| Crystal | Space group | System | Functional | Remark | Specific surface energy [J/m2] |
|---|---|---|---|---|---|
| (010) AlScN₂ surface | No. 59 | 8.7 Å film | r2SCAN | doubtful: it includes the strain energy of another functional's geometry | 1.15 |
| Hf6C5 | C2/m | (110) surface, 14.1 Å film | PBE | - | 2.70 |
| PbF2 | Fm-3m | (111) surface, 3.4 Å film | r2SCAN | doubtful: it includes the strain energy of another functional's geometry | 0.38 |
| (010) Sb₄Te₅Se surface | No. 8 | 4.2 Å film | SevenNet-0 (machine-learned potential) | - | 0.11 |